{"formula": "chalcopyrite-type CuN2P", "xc": "hybrid DFT (HSE06)", "calculated E_g [eV]": 3.3}
{"formula": "Hg2O (dimercury oxide)", "sg": "P3121", "xc": "hybrid DFT (HSE06)", "calculated E_g [eV]": 0.9}
{"formula": "OsRe6Ru", "sg": "Pmm2", "xc": "DFT (r2SCAN)", "calculated E_g [eV]": 0.0}
{"formula": "Ga19P7Se13", "sg": "Cm", "xc": "DD-RSH-CAM with spin-orbit coupling", "calculated E_g [eV]": 1.8}